DFT results

1. SnS-type monolayer Sn₂SSe with Sn and S in the upper half and Sn and Se in the lower half, structure relaxed starting from a polar configuration: r2SCAN+rVV10 (remark: not checked against measurements) armchair lattice constant 4.452 angstrom, lattice constant along the zigzag direction 4.062 angstrom, vertical centre-to-centre distance between the highest and lowest atoms 2.95 angstrom, cation off-centering along the armchair direction 0.420 angstrom, in-plane 2D polarization 333 pC/m, ΔV (vacuum above minus vacuum below) 0.006 V
2. 2D SiGeSeTe sheet with the SnS prototype structure, Si and Se on the upper face and Ge and Te on the lower face, structure relaxed starting from a polar configuration: DFT (PBEsol) (remark: not checked against measurements; another form is lower than the polar one) armchair lattice constant 4.221 angstrom, lattice constant along the zigzag direction 3.989 angstrom, vertical centre-to-centre distance between the highest and lowest atoms 2.78 angstrom, cation off-centering along the armchair direction 0.322 angstrom, ΔV (vacuum above minus vacuum below) -0.350 V